{"formula": "bare InP (110) substrate", "case": "Si atom (bonded to 2 N and 2 C) of intact adsorbed SiMe2(NMe2)2, coverage 0.68 per nm²", "xc": "PBEsol ΔSCF on r2SCAN+rVV10 geometries", "remark": "not checked against measurements", "Si 2p3/2 binding energy shift with respect to Si bound to 2 N and 2 C in gas-phase bis(dimethylamino)dimethylsilane [eV]": 0.27}
{"formula": "gaseous Ni(CO)2(NCMe)", "case": "name: (acetonitrile)dicarbonylnickel", "xc": "G0W0@ωB97X-D3(BJ)//ωB97X-D3(BJ)", "remark": "not checked against measurements", "IE of occupied level 1, numbered from the top with degenerate levels merged [eV]": 8.2, "IE of occupied level 2, numbered from the top with degenerate levels merged [eV]": 8.2, "IE of occupied level 3, numbered from the top with degenerate levels merged [eV]": 8.6, "IE of occupied level 4, numbered from the top with degenerate levels merged [eV]": 8.7, "IE of occupied level 5, numbered from the top with degenerate levels merged [eV]": 12.4, "IE of occupied level 6, numbered from the top with degenerate levels merged [eV]": 12.6}
{"formula": "cubic GaAs", "case": "point defect Ga_As, net spin 3 μB at charge +1 and 2 μB at charge 0", "xc": "DD-r2SCAN", "remark": "the spin is unsure; such values missed their lab check", "Eem^vert (e⁻ capture, initial q = +1) [eV]": 1.00, "E_opt (vertical), hole photoionization to the valence band from charge +1 [eV]": 0.35}
{"formula": "the gas-phase protolysis TaH3Cp2 + CH3C(O)OH → TaH2(CH3C(O)O)Cp2 + H2", "xc": "ωB97X-D3(BJ)", "activation entropy at 298 K and 1 bar relative to the separated reactants on the singlet surface [J/(mol K)]": -169.6, "zero-point vibrational energy contribution to the enthalpy of activation from separated reactants along the singlet path [kJ mol⁻¹]": -6.7}
{"formula": "hydroxylated m-ZrO2(-111) slab with 4.5 bridge-bonded OH per nm² of surface", "case": "Hf atom (bonded to 4 F, and to 2 O of the surface) of intact adsorbed HfF4, coverage 0.75 per nm²", "xc": "HSE06 ΔSCF on r2SCAN+rVV10 geometries", "remark": "not checked against measurements; a bond of the surface opens; less sure for a transition metal in a compound", "EB(Hf 4f7/2) − EB(Hf 4f7/2 of Hf bonded to 4 F in gas-phase HfF4) [eV]": -3.13}
{"formula": "adsorbate-free Mo(110)", "case": "surface Mo atom (bonded to 10 Mo, and to C and Hf of the adsorbate; 0.1 Å above the adsorbate-free surface's top heavy atom) beside intact adsorbed Hf(MeCp)2Me(OMe), coverage 0.65 per nm²", "xc": "r2SCAN+rVV10", "remark": "partly dissociated, with a bond stretched by over 18%; at best metastable, as a reacted form is lower", "d_min(Mo–Mo) [Å]": 2.69, "maximum Mo–Mo bond length [Å]": 3.26, "Mo–C bond length to the adsorbate [Å]": 2.33, "Mo–Hf bond length to the adsorbate [Å]": 3.02}
{"formula": "argutite (GeO2)", "case": "point defect Ru_Ge, charge 0, spin 1, about D2h symmetry, nucleus: Ge with 6 O at 1.86 to 1.91 Å, 3.46 Å from the atom with the most spin, mean of 4 alike", "xc": "DD-PBE0 on HSE06 geometries", "⁷³Ge quadrupolar coupling constant [MHz]": 17.8, "atomic spin population (Voronoi partitioning) [electrons]": 0.003}
{"formula": "GaAl3P4", "sg": "P-43m", "case": "Pd on Al's site, an ordered alloy, with the pure elements as reservoirs", "xc": "r2SCAN with HSE06 band edges", "remark": "not checked against measurements", "defect formation enthalpy with the Fermi energy at midgap [eV]": 2.83, "equilibrium charge state for a mid-gap Fermi level [e]": 0.00}
{"formula": "a Ge dangling bond (backed by three O) near the interface of GeO2 on Ge(110)", "case": "2.0 Å into the amorphous GeO2 from interface 2, total charge 0, reaction: Ge• + H2 → Ge-H + H", "xc": "r²SCAN", "remark": "one path at one site in one model; an end point may not be fully relaxed; the end is hardly a minimum; not checked against measurements", "ΔEFS vs. DB⁰ + H2(g) [eV]": 1.16}
{"formula": "wurtzite AlN", "case": "Be_Al-C_N complex, charge +1, spin 1/2, about Cs symmetry, nucleus: N with 4 Al at 1.85 to 1.91 Å, 3.16 Å from the atom with the most spin, mean of 2 alike", "xc": "HSE06", "remark": "this charge is never the stable one", "p-orbital spin population in the atom's PAW sphere [electrons]": 0.026}
{"formula": "hydroxylated monoclinic HfO2(-111), with 2.3 terminal OH and 2.3 bridging OH per nm²", "case": "W atom (in Cl4W; bonded to 4 Cl, and to 2 O of the surface) of the adsorbed product of the step O-H* + WCl5 → O-WCl4* + HCl, coverage 0.76 per nm²", "xc": "r2SCAN on r2SCAN+rVV10 geometries", "remark": "the product may have lower forms", "ground-state q_Bader(W) [e]": 2.40, "final-state partial charge on W from Bader analysis, including the charge of the core hole [e]": 2.23, "ground-state spin moment localized on W [μ_B]": 0.80, "W local magnetic moment (spin part, with core hole) [μ_B]": 0.75, "Bader electrons gained by the adsorbate upon core-hole creation (overestimates the charge transfer)": 0.53}
{"formula": "reaction HfI4* + SiCl3* → HfI3* + SiCl3I* on HfSi(210) with Si termination (axis convention b < c < a)", "xc": "rev-vdW-DF2", "remark": "this method missed its lab check; close to its periodic image, so may depend on the cell's size; the barrier may be too low, as DFT didn't follow the whole path; a much lower path may exist", "activation energy relative to the separately adsorbed reactants [eV]": 1.69}